PBE predicts that a sheet of TiSnS4 has a lattice constant a of 3.549 Å, a lattice parameter b of 6.300 Å, a mean nearest-neighbor separation of 2.485 Å, a separation of the outermost nuclei along the surface normal of 2.905 Å, a shortest center-to-vertex distance in the Ti coordination polyhedron of 2.454 Å and a maximum first-shell bond length around titanium of 2.498 Å.

PBE predicts that PbCaF4 (R-3m) has a mean atomic volume of 16.0 Å³ per atom.

PBE+D3(BJ) gives ZrPCl (P3m1, no. 156) (+2.4% biaxial strain in the (0001) plane, other dimensions held) (remark: without LO-TO splitting) a highest phonon wavenumber at q = 0 (without LO–TO splitting) of 340 1/cm.

r2SCAN+D3(BJ)-ATM gives indium oxychloride (InOCl) (Fddd, no. 70) a calculated electronic band gap of 0.28 eV.

PBE predicts that CuZn₄O₅ (R3m, no. 160) has a mean atomic volume of 12.3 Å³ per atom.

CHGNet 0.3.0 (machine-learned potential) predicts that Sc3In2N5 (R-3m) (+0.8% biaxial strain in the (0001) plane) has an E_strained − E_unstrained of 1.208 meV/atom and an average in-plane normal stress (+ tensile, − compressive) of 1.993 GPa.

PBEsol gives MnFe₂Ni₉ (P4/mmm, no. 123) (+1% biaxial strain in the (001) plane, other dimensions held) a net spin moment of 1.19 μB per atom.

PBE predicts that ordered Sn₀.₅Si₀.₅O₂ (P-6m2, no. 187) (remark: doubtful) has a hole effective mass m_h* harmonically averaged over directions of 5.029 m_0.